DFT results

## LuMg(100) (Pm-3m) contact to Ga2O3(01-12) (R-3c)
r2SCAN+rVV10 with HSE06 band edges results
remark: this method failed a lab check: a barrier's change between two metals on one substrate
electron Schottky barrier: 0.100 eV
hole Schottky barrier: 4.53 eV

## MoP(0001) (P-6m2) contact to Mg2GeO4(111) (Fd-3m)
r2SCAN+rVV10 with HSE06 band edges results
remark: this method failed a lab check: a barrier's change between two metals on one substrate
electron Schottky barrier: 2.12 eV
hole Schottky barrier: 3.13 eV

## NbSi2(10-11) (P6_222) contact to InGaSb2(100) (P-4m2) [zincblende (110)]
r2SCAN+rVV10 with HSE06 band edges results
remark: this method failed a lab check: a barrier's change between two metals on one substrate
electron Schottky barrier: -0.108 eV
hole Schottky barrier: 0.221 eV

## Pt(100) (Fm-3m) contact to NaRhO2(10-14) (R-3m)
r2SCAN+rVV10 with HSE06 band edges results
remark: this method failed a lab check: a barrier's change between two metals on one substrate
electron Schottky barrier: 2.08 eV
hole Schottky barrier: 1.16 eV

## Cu2SnTe3(101) (Imm2) contact to BaO2(001) (I4/mmm)
r2SCAN+rVV10 with HSE06 band edges results
remark: this method failed a lab check: a barrier's change between two metals on one substrate
electron Schottky barrier: 2.13 eV
hole Schottky barrier: 1.72 eV

## ScPd3(110) (Pm-3m) contact to Gd2O3(110) (Ia-3)
r2SCAN+rVV10 with HSE06 band edges results
remark: this method failed a lab check: a barrier's change between two metals on one substrate; 4f levels left out
electron Schottky barrier: 1.22 eV
hole Schottky barrier: 4.17 eV

## Hf(0001) (P6_3/mmc) contact to C(111) (Fd-3m), coincidence cell 3
r2SCAN+rVV10 with HSE06 band edges results
remark: this method failed a lab check: a barrier's change between two metals on one substrate
electron Schottky barrier: 4.09 eV
hole Schottky barrier: 1.22 eV

## Pd2Si(10-10) (P-62m) contact to AlGaAs2(100) (P-4m2) [zincblende (110)]
r2SCAN+rVV10 with HSE06 band edges results
remark: this method failed a lab check: a barrier's change between two metals on one substrate
electron Schottky barrier: 1.07 eV
hole Schottky barrier: 0.680 eV